Simulation summary

iron boride (FeB) in Cmcm, (111)-oriented surface by PET-MAD, on structures that it relaxed and DFT didn't (remark: on (111), next to Fe) → MLIP activation barrier E_a for dissociation of adsorbed H2 at MLIP-optimized geometries 0.07 eV, transition-state energy for H2 dissociation (MLIP energies and geometries) -0.58 eV
Pd4Au5 in I4/mmm, (301) surface by PET-MAD, on structures that it relaxed and DFT didn't (remark: on (301), next to Pd) → MLIP activation barrier E_a for dissociation of adsorbed H2 at MLIP-optimized geometries 0.07 eV, transition-state energy for H2 dissociation (MLIP energies and geometries) -0.24 eV